Calculated properties

Compound & Space group & Case & Method & WF [eV] & experiment \\
\hline
AlB2-type scandium diboride (11$\bar{2}$2) surface & - & - & r²SCAN & 3.7 & ScB2 (P6/mmm): work function 2.9 eV (Richardson constant 4.6, thermionic emission) \\
Y$_2$Ir$_6$B (111) surface & #225 & - & r²SCAN & 4.5 & - \\
Cu$_2$Cd$_2$In (11$\bar{2}$0) surface & #164 & - & r²SCAN & 4.4 & - \\
nickeline (nickel arsenide) & - & (11$\bar{2}$4) slab, non-spin-polarized & PBEsol & 4.9 & - \\
MgPtSi & Pnma & (112) surface & r²SCAN & 4.3 & - \\
ZrTa$_2$C (041) surface & #65 & - & r2SCAN+rVV10 & 3.3 & - \\
Co2Ga3 & P-3m1 & (0001) surface & r²SCAN & 4.7 & - \\
filled β-Mn-type Mo$_3$Pt$_2$N (110) surface & - & - & r²SCAN & 4.8 & - \\
V$_6$Si$_5$ (170) surface & #72 & - & PBEsol & 4.4 & - \\
CaPd$_5$P$_2$ (121) surface & #71 & - & r²SCAN & 4.4 & - \\
Y$_4$TeS$_2$ (130) surface & #63 & - & r2SCAN+rVV10 & 2.8 & - \\
Ta2PtBe2 & P4/mbm & (100) surface & r²SCAN & 4.0 & - \\
Zr2Zn2In & Cmmm & (010) surface & r²SCAN & 4.5 & - \\
Zr$_2$Ni$_2$Ag (111) surface & #127 & non-spin-polarized & r²SCAN & 3.8 & - \\
Cu5Au3 & Cmmm & (110) surface & RPBE & 4.6 & - \\
Ta3Nb2Ru & Imma & (123) surface & r²SCAN & 4.6 & - \\